Computed values

Formula; Symmetry; Theory; Volume [Å³ per atom]
MgPd5Cd2 intermetallic; I4/mmm; LDA; 15.3